At the r2SCAN meta-GGA level, Ga3V on amorphous HfSiO4 (remark: a learned potential made the glass; this method failed a lab check: effective work function on HfO₂) shows an eWF of 4.144 eV. According to r2SCAN meta-GGA, crystalline Mo3Zn on a-Al2O3 (remark: a learned potential made the glass; this method failed its lab check) has an eWF of 4.315 eV. According to r2SCAN meta-GGA, crystalline ZrAlN2 on a-ZrO2 (remark: a learned potential made the glass; this method failed its lab check) has an eWF of 3.529 eV. At the r2SCAN meta-GGA level, crystalline Cr3Be on amorphous Al2O3 (remark: a learned potential made the glass; this method failed its lab check) shows an eWF of 4.233 eV. According to r2SCAN meta-GGA, CaCo on a-HfO2 (remark: a learned potential made the glass; this method failed a lab check: effective work function on HfO₂) has an eWF of 3.246 eV. According to r2SCAN meta-GGA, crystalline W3MoC4 on a-Al2O3, with 7 O/nm² at the interface (remark: a learned potential made the glass; this method failed its lab check) has an eWF of 4.507 eV. At the r2SCAN meta-GGA level, crystalline NbYC2 on a-ZrO2, with 2 O/nm² at the interface (remark: a learned potential made the glass; this method failed its lab check) shows an eWF of 3.564 eV. According to r2SCAN meta-GGA, Ir3Pb on a-HfSiO4 (remark: a learned potential made the glass; this method failed a lab check: effective work function on HfO₂) has an eWF of 4.431 eV. According to r2SCAN meta-GGA, largely disordered La3Hf on amorphous ZrO2 with 2 O/nm² between them (remark: a learned potential made the glass; this method failed its lab check) has an eWF of 3.320 eV. According to r2SCAN meta-GGA, crystalline Zr3Ta on a-HfO2, with 2 O/nm² at the interface (remark: a learned potential made the glass; this method failed its lab check) has an eWF of 3.609 eV. According to r2SCAN meta-GGA, crystalline HfTa on a-Al2O3, with 4.5 O/nm² at the interface (remark: a learned potential made the glass; this method failed its lab check) has an eWF of 3.707 eV. According to r2SCAN meta-GGA, crystalline HfTaN2 on a-Al2O3, with 2 O/nm² at the interface (remark: a learned potential made the glass; this method failed its lab check) has an eWF of 5.282 eV. At the r2SCAN meta-GGA level, largely disordered MgSr on a-ZrO2, with 7 O/nm² at the interface (remark: a learned potential made the glass; this method failed its lab check) shows an eWF of 3.452 eV. According to r2SCAN meta-GGA, crystalline Mo3W on a-Al2O3, with 4.5 O/nm² at the interface (remark: a learned potential made the glass; this method failed its lab check) has an eWF of 4.547 eV. According to r2SCAN meta-GGA, crystalline Mo3YC4 on a-ZrO2 (remark: a learned potential made the glass; this method failed its lab check) has an eWF of 3.655 eV. At the r2SCAN meta-GGA level, crystalline Ta3TiN4 on a-ZrO2, with 2 O/nm² at the interface (remark: a learned potential made the glass; this method failed its lab check) shows an eWF of 3.951 eV. At the r2SCAN meta-GGA level, crystalline MoV on a-HfO2, with 2 O/nm² at the interface (remark: a learned potential made the glass; this method failed its lab check) shows an eWF of 4.047 eV. According to r2SCAN meta-GGA, Pt3Ru on a-Al2O3 (remark: a learned potential made the glass; this method failed a lab check: effective work function on HfO₂) has an eWF of 5.291 eV. According to r2SCAN meta-GGA, Zr3Ir on a-ZrO2 (remark: a learned potential made the glass; this method failed a lab check: effective work function on HfO₂) has an eWF of 3.678 eV. According to r2SCAN meta-GGA, crystalline VN on a-Al2O3, with 2 O/nm² at the interface (remark: a learned potential made the glass; this method failed its lab check) has an eWF of 4.854 eV. At the r2SCAN meta-GGA level, AlTi on a-HfO2 (remark: a learned potential made the glass; this method failed a lab check: effective work function on HfO₂) shows an eWF of 3.602 eV. According to r2SCAN meta-GGA, PtW on a-SiO2 (remark: a learned potential made the glass) has an eWF of 4.695 eV, a workfunction of the detached gate metal of 4.853 eV and an unrelaxed work of separation of 0.647 J m⁻². According to r2SCAN meta-GGA, Ta3Y on a-Al2O3 (remark: a learned potential made the glass; this method failed a lab check: effective work function on HfO₂) has an eWF of 3.431 eV. At the r2SCAN meta-GGA level, crystalline HfAlC2 on a-Al2O3, with 2 O/nm² at the interface (remark: a learned potential made the glass; this method failed its lab check) shows an eWF of 3.516 eV.